r²SCAN run on H atom in an interstitial position near the boundary between monoclinic HfO2(001) and amorphous SiO2, depth of 0.2 Å in amorphous SiO2 from interface 2, 1 O neighbor(s) in charge state +2, 1 Hf and 1 Si neighbor(s) in charge state -1 (remark: one site in one model; shallow levels aren't counted) finished: stable charge state with the Fermi level at the VBM of monoclinic HfO2 = 1 e, stable charge with the Fermi level at the CBM of monoclinic HfO2 = -1 e